Formula; Symmetry; Theory; Result
RbTl3Br6; P21/c; HSE06; "calculated least direct gap 2.37 eV; calculated band gap with spin-orbit coupling 2.26 eV; calculated least direct gap with spin-orbit coupling 2.36 eV"
RbB3H8; Cmcm; HSE06; "calculated least direct gap 7.14 eV; calculated band gap with spin-orbit coupling 7.12 eV"
Li6Fe5O12; C2, monoclinic; HSE06; calculated least direct gap 1.54 eV
Y2FeNpO8; Cmmm, orthorhombic; HSE06; "calculated least direct gap 2.70 eV; calculated band gap with spin-orbit coupling 2.49 eV"